Computed values

Compound & Symmetry & Functional & Computed energy band gap [eV] \\
\hline
rhombohedral Bi2Se2S & R3m, No. 160 & HSE & 1.11 \\